{"compound": "Ca4FeNi2C5", "space_group": "C2/m", "system": "+1.5% biaxial strain in the (001) plane", "method": "PBEsol", "remark": "not the ground state", "net magnetic moment [μB/atom]": 0.1}
{"compound": "monoclinic CrPTe₃", "space_group": "C2/m, #12", "system": "+1% biaxial strain in the (001) plane", "method": "rev-vdW-DF2", "net magnetic moment [μB/atom]": 0.5}
{"compound": "MoPtAgAl", "space_group": "F-43m", "method": "LDA", "net magnetic moment [μB/atom]": 0.2}
{"compound": "tetragonal CoPtNi₂Al₄", "space_group": "P4mm, #99", "method": "PBEsol", "net magnetic moment [μB/atom]": 0.0}
{"compound": "ZrVCu2Pb4", "space_group": "P4mm", "method": "BLYP", "net magnetic moment [μB/atom]": 0.4}
{"compound": "hexagonal GdH₃", "space_group": "P6₃/mmc, #194", "system": "+2% biaxial strain in the (0001) plane", "method": "mBEEF", "net magnetic moment [μB/atom]": 1.8}
{"compound": "C12H8Br2CuN4", "space_group": "P-1", "method": "MS-B86bl", "net magnetic moment [μB/atom]": 0.0}
{"compound": "MnTiSb2", "space_group": "P-3m1", "system": "spins up-up-down", "method": "MS-B86bl", "net magnetic moment [μB/atom]": 0.3}
{"compound": "MnRuRhGe", "space_group": "F-43m", "system": "-3% biaxial strain in the (001) plane, other dimensions held", "method": "r2SCAN", "net magnetic moment [μB/atom]": 1.0}
{"compound": "Cs4RuO4", "space_group": "C2/m", "method": "HSE06", "net magnetic moment [μB/atom]": 0.2}
{"compound": "orthorhombic CoPt₂Cu₂Al", "space_group": "Fmm2, #42", "method": "LDA", "net magnetic moment [μB/atom]": 0.2}
{"compound": "CuS2O7", "space_group": "P-1", "system": "at 3 GPa", "method": "r2SCAN", "net magnetic moment [μB/atom]": 0.1}
{"compound": "tetragonal MgCdCo₂Ni₂In₂", "space_group": "P4̄m2, #115", "system": "at 8 GPa", "method": "PBEsol", "net magnetic moment [μB/atom]": 0.0}
{"compound": "hexagonal RbFeI₃", "space_group": "P6₃/mmc, #194", "system": "spins parallel", "method": "HSE06", "net magnetic moment [μB/atom]": 0.8}
{"compound": "USbBi", "space_group": "P4/nmm", "system": "+3.6% biaxial strain in the (001) plane, other dimensions held", "method": "SCAN+rVV10", "net magnetic moment [μB/atom]": 0.0}
{"compound": "ε-Co", "space_group": "P4₁32, #213", "system": "-3.6% biaxial strain in the (001) plane, other dimensions held", "method": "HSE06", "net magnetic moment [μB/atom]": 1.9, "experiment": "unstrained Co (hexagonal, P63/mmc): saturation moment per atom = 1.715 μB (near 0 K)"}
{"compound": "tetragonal MoFe₂Pt₃", "space_group": "P4/mmm, #123", "system": "-2.4% biaxial strain in the (001) plane", "method": "OFR2", "net magnetic moment [μB/atom]": 1.1}
{"compound": "monoclinic Ag₂Sb₂MnTe₆", "space_group": "C2/m, #12", "method": "r2SCAN+rVV10", "net magnetic moment [μB/atom]": 0.4}
{"compound": "trigonal TaNbFe₄", "space_group": "P3̄m1, #164", "method": "r2SCAN", "net magnetic moment [μB/atom]": 1.5}
{"compound": "tetragonal Ti₂Co₃Al", "space_group": "P4/mmm, #123", "method": "optB88-vdW+SOC", "net magnetic moment [μB/atom]": 0.3}
{"compound": "Mg4VO5", "space_group": "I4/m", "system": "spins parallel", "method": "WC+U", "net magnetic moment [μB/atom]": 0.3}
{"compound": "Na2TlFeO4", "space_group": "P2/m", "method": "r2SCAN", "net magnetic moment [μB/atom]": 0.0}
{"compound": "tetragonal MnIr₄Ge₆", "space_group": "I4̄2m, #121", "system": "on the lattice of MnCo4Ge6", "method": "GAM", "net magnetic moment [μB/atom]": 0.4}
{"compound": "rhombohedral Fe₂PtMn₃Ni₂", "space_group": "R3m, #160", "system": "on the lattice of Fe2CoMn3Ni2", "method": "PBEsol", "remark": "doubtful: the cells may be in different spin or electronic states, so their differences needn't come from the stated change", "net magnetic moment [μB/atom]": 0.3}